Computed values

r²SCAN+rVV10 predicts that the reaction O-H* + SiH2(NEt2)2 → O-SiH2(NEt2)* + HNEt2 (first ligand exchange) on chlorinated α-Al2O3(0001), with 5.1 terminal Cl and 5.1 bridging OH per nm² (1.37 nm² cell) (remark: this method missed its lab check on barriers) has a forward barrier from an intermediate state of 2.23 eV, an ETS relative to separated reactants of 0.38 eV and a reverse barrier from an intermediate of 2.39 eV.

HSE06 on r²SCAN geometries gives an In atom (neighbours O at 2.09, 2.19, 2.21, 2.22 and 2.29 Å; H at 1.87 Å; nearest metal In at 3.02 Å; 1.87 Å from the defect) at an O vacancy with one H 2.6 Å away (charge -1; as H on metal; the missing O was bonded to 4 In; the metals nearest to the vacant site are In at 1.8 Å, In at 2.1 Å, In at 2.3 Å, In at 3.0 Å and In at 3.9 Å) in non-crystalline In₂O₃ (remark: such values missed their lab check, which had only other elements; a learned potential made the glass; it may ionize in a larger cell; metals trap two of the electrons, and in HSE06 such forms are almost never as stable as charge +1) a C_Q(¹¹⁵In) of 244 MHz and an EFG asymmetry parameter η of 0.12.

r²SCAN+rVV10 on rev-vdW-DF2 geometries gives an ordered monolayer of the thiol C6H6S (R-SH → RS* + H*, R = phenyl, H* on a surface anion) on rutile GeO₂, clean (110) surface (4.2 molecules per nm², 3 per cell) (remark: not checked against measurements; sensitive to the slab's thickness; not every molecule is bonded to the surface; protons moved, so the layer isn't quite the equation's product) a reaction energy per molecule relative to the uncoated surface and gas-phase molecules (negative = favorable) of -1.47 eV.

PBEsol ΔSCF on HSE06 geometries gives a Si atom (bonded to 3 O at 1.62 to 1.65 Å and 1 Si at 2.33 Å; 1.5 Å from the defect's centre; 1.7 Å into the amorphous SiO2 from the interface) at an O vacancy (charge 0; 2.5 Å into the amorphous SiO2 from the interface) in a stack of SiO₂ layer on the (111) surface of silicon (remark: atoms' shifts narrowly missed their lab check; one small model of the interface; the frozen core made Si's shifts 12% too large in test molecules) a Si 2p BE shift vs. the same atom without the defect of -0.59 eV, an initial-state component of the Si 2p CLS vs. the same atom in the defect-free cell of -0.24 eV and a screening part of the defect-induced Si 2p core-level shift (same atom, with vs. without the defect) of -0.35 eV.